Calculated properties

r2SCAN+rVV10 run on Rb4BaS3 in Imm2 finished: energy of formation = -1.43 eV per atom
r2SCAN meta-GGA run on AsTeY in Pnma finished: net moment = 0.00 μB per atom
r2SCAN meta-GGA run on MgOs2Zr3 in P4/mmm finished: shear modulus = 77 GPa, Young's modulus = 194 GPa
r2SCAN+D4 run on SiHIF2 in P21 finished: volume = 21.3 Å³ per atom
r2SCAN meta-GGA run on orthorhombic Ni2Si finished: density = 7.56 g/cm³, cohesive energy = 5.19 eV/atom, states at Fermi level = 0.471 per eV per atom [observed: density = 7.21 g/cm³ (290 K)]
r2SCAN+U run on Cr2O3F in Cc finished: density = 4.75 g/cm³, energy above competing phases = 11 meV/atom, states at Fermi level = 0.23 per eV per atom
r2SCAN+U run on K2O9V4 in I-4 finished: energy of formation = -2.43 eV per atom
r2SCAN meta-GGA run on F6LuNaTl2 in Fm-3m finished: electronic permittivity by r2SCAN = 2.73
r2SCAN meta-GGA run on KPdF3 in Pnma finished: net moment = 0.40 μB per atom
r2SCAN meta-GGA run on Re2Th2U in P4/mbm finished: energy of formation = 0.15 eV per atom
r2SCAN meta-GGA run on Ca2Cl3NNa2 in R-3m finished: volume = 20.1 Å³ per atom
r2SCAN+rVV10 run on O3SeTl2 in Cm finished: density = 7.58 g/cm³, cohesive energy = 3.59 eV/atom
vdW-DF-cx run on 2H-LiNbSe2 finished: volume = 17.9 Å³ per atom
r2SCAN meta-GGA run on Cu2FeMnS4 in P1 finished: volume = 18.5 Å³ per atom
HSE06 hybrid DFT run on F6MnPd2 in P-31m finished: volume = 13.5 Å³ per atom
HSE06 hybrid DFT run on NaInF4 in P2/c finished: computed least direct gap = 6.82 eV, density = 4.08 g/cm³